DFT results

1. orthorhombic AuAg3La2Si4 (space group C222): r²SCAN+SOC average DOS within approximately ±0.2 eV of the Fermi level 0.240 states/eV per atom
2. Ga5Sc3N8 (space group P3m1): PET-OMAD-S (machine-learned potential) VRH shear modulus G 66.13 GPa, E_Hill 174.4 GPa, second-order elastic constant C11 264.4 GPa, second-order elastic constant C12 112.0 GPa, second-order elastic constant C13 105.2 GPa, second-order elastic constant C33 266.3 GPa
3. hexagonal InPdY (space group P-62m): AM05 theoretical bandgap 0.00 eV
4. tetragonal Li2KRbSe2 (space group P4mm): PBEsol second-order elastic constant C13 16.58 GPa, second-order elastic constant C33 35.19 GPa, second-order elastic constant C44 12.00 GPa, ν_VRH 0.249, polycrystalline longitudinal sound velocity 3.663 km s⁻¹, isotropic aggregate VS 2.118 km s⁻¹
5. MoB (space group I41/amd): r2SCAN phonon contribution to the basal-plane electrical resistivity at room temperature 12.22 micro-ohm cm, c-axis electron-phonon resistivity at room temperature 16.58 micro-ohm cm, electron-phonon coupling strength λ 0.402, conduction-electron mean free path at room temperature 8.388 nm [measured: resistivity 45 μΩ cm (α, 298 K), resistivity 45 μΩ cm (α, tetragonal)]
6. rhombohedral SnHfZn2O6 (space group R3): r2SCAN V/N 11.5 A^3/atom
7. orthorhombic Ag2NaCl3 (space group Immm): PBEsol enthalpy of formation -0.84 eV atom⁻¹
8. monoclinic In3Al2LaTe6 (space group Cm): HSE06 theoretical bandgap 0.00 eV
9. hexagonal Pt3CaB (space group P-6m2): PBEsol lowest Γ-point phonon frequency excluding acoustic modes (imaginary reported as negative) 90.29 cm^-1, phonon contribution to the basal-plane electrical resistivity at room temperature 7.873 micro-ohm cm, c-axis electron-phonon resistivity at room temperature 8.216 micro-ohm cm, electron-phonon coupling strength λ 0.112, conduction-electron mean free path at room temperature 35.52 nm
10. tetragonal Ni3PtGe2 (space group P4mm): PBEsol V/N 12.8 A^3/atom
11. cubic CaSr3O4 (space group Pm-3m), -1% uniaxial strain along [001]: mBEEF V/N 16.7 A^3/atom
12. cubic OsNbP (space group F-43m): PBEsol polycrystalline longitudinal sound velocity 5.627 km s⁻¹, isotropic aggregate VS 2.684 km s⁻¹, elastic Debye temperature θD 352.1 K
13. tetragonal AuCl (space group I4_1/amd), -1.5% biaxial strain in the (001) plane: SCAN theoretical minimum direct band gap 1.792 eV
14. wolframite-type VInO4 (space group P2/c), +3% biaxial strain in the (001) plane, other dimensions held: PBEsol ε(0) 40.5
15. tetragonal Al6PAs5 (space group P-4m2): GFN1-xTB (tight binding) bulk modulus 68 GPa
16. monoclinic In4YLa3O12 (space group Pm): PBEsol bulk modulus 155 GPa
17. orthorhombic Li5NaH4At2 (space group C222): PET-MAD-S 1.6 (machine-learned potential) V/N 16.1 A^3/atom
18. Na2HgBr4 (space group Cmmm): r2SCAN enthalpy of formation -1.36 eV atom⁻¹
19. CsGeSb (space group P3m1): PBEsol enthalpy of formation -0.26 eV atom⁻¹
20. tetragonal VPO5 (space group P4/nmm): HSE06+D3 lattice parameter a 6.154 Å, theoretical density 3.266 g/cm³, average nearest-neighbor distance 1.537 Å
21. tetragonal Sr2SiO4 (space group I4/mmm): MACE-MPA-0 (machine-learned potential) (remark: without LO-TO splitting) highest optical phonon frequency at Γ 579 cm^-1
22. monoclinic BaN2 (space group C2/c): HSEsol theoretical bandgap 0.00 eV
23. tetragonal RhVTa2 (space group P4/mmm): HSE06 (remark: doubtful: it includes the strain energy of another functional's geometry) enthalpy of formation -0.42 eV atom⁻¹
24. rhombohedral ZnCd2BeSe4 (space group R3m): PET-OMAD-S (machine-learned potential) V/N 23.7 A^3/atom